We ran DFT (r2SCAN) on Al3P2N (space group P-4m2) (remark: doubtful) and found that its hole effective mass (harmonic mean over directions) is 0.560 mₑ. We ran DFT (PBEsol) on ZnCdMg2Te4 (space group Pmm2) and found that its hole effective mass (harmonic mean over directions) is 0.279 mₑ, its arithmetic mean of the Voigt and Reuss shear moduli is 14.31 GPa, its Hill-averaged Young's modulus is 38.39 GPa, its maximum zone-centre phonon frequency ω_max of the modelled cell is 263.3 cm^-1, its alloy formation enthalpy from the Pmm2 parent compounds Cd3ZnTe4 and Mg3ZnTe4 is 2.333 meV/atom and its Hill-averaged Poisson ratio is 0.341.